DFT results

With Kwant, on bands from HSE06 with spin-orbit coupling, we obtain for stannite Cu2CdSiTe4 (I-42m, tetragonal) a forward peak current density of the tunnel junction of 2.5 log₁₀ of A/cm², a tunneling resistance-area product (RA) at zero bias of -4.2 log₁₀ of Ω cm² and a J_tunnel at 0.3 V reverse bias of 4.67 log₁₀ of A/cm².
With Kwant, on bands from HSE06 with spin-orbit coupling, we obtain for orthorhombic CsCu5Se3 (Pmma, orthorhombic) a forward peak current density of the tunnel junction of 1.94 log₁₀ of A/cm², a tunneling resistance-area product (RA) at zero bias of -3.9 log₁₀ of Ω cm² and a J_tunnel at 0.3 V reverse bias of 4.2 log₁₀ of A/cm².
With Kwant, on bands from HSE06 with spin-orbit coupling, we obtain for rutile-type SiO2 (remark: or less) a forward peak current density of the tunnel junction of -6 log₁₀ of A/cm² and a J_tunnel at 0.3 V reverse bias of -6 log₁₀ of A/cm².
Calculations on orthorhombic LiSi2P3 (Cmc2_1, orthorhombic) (donors: 10, acceptors: 10, bias: 0.3) with Kwant, on bands from HSE06 with spin-orbit coupling (remark: or less, for an indirect gap, without phonons) yield a forward peak current density of the tunnel junction of -6 log₁₀ of A/cm².